Calculated properties

Formula, Space group, Case, Theory, Surface energy [J/m2]
Rh4Zn3Sb(100) surface, I4/mmm, film 6.5 angstroms in thickness, r²SCAN, 1.56